At the rev-vdW-DF2 level, an ordered monolayer of the thiol C7H8S (R-SH → RS* + ½ H2, R = benzyl) on unmodified copper (111) (areal density 3.64 nm⁻², 1-molecule supercell) (remark: not checked against measurements) shows a work function of the surface without the monolayer of 5.07 eV. According to r2SCAN+rVV10 on rev-vdW-DF2 geometries, an ordered monolayer of the carboxylic acid C9H18O2 (R-COOH → RCOO* + ½ H2, R = octyl) on unmodified tungsten (110) (areal density 3.54 nm⁻², 1-molecule supercell) (remark: not checked against measurements) has a work function of the surface without the monolayer of 5.02 eV.